Calculated properties

crystal  symmetry  system  theory  remark  substitutional energy [eV]
WZn₃N₄  Pmn2₁  Au incorporated on the Zn sublattice (AuZn) (site 2 of 2), substitution level 1/12  PBEsol  -  3.75
CaTeO₄ (calcium tellurate)  P2/c  Mg incorporated on the Ca sublattice (MgCa), substitution level 1/8  r2SCAN+D3(BJ)-ATM  -  1.48
Zr₂Al₄C₅  R-3m  Na incorporated on the Zr sublattice (NaZr), substitution level 1/6  HSE06  -  7.47
CdPbSe₂  C2/m  In incorporated on the Pb sublattice (InPb) (site 1 of 2), substitution level 1/12  HSE06  doubtful: it includes the strain energy of another functional's geometry  0.57